First-principles data

PET-OMat-S (machine-learned potential) run on Sc2Rh5AlB2 (P4/mbm), C at the B position (C_B), 1-in-8 replacement finished: ΔE_sub = 2.02 eV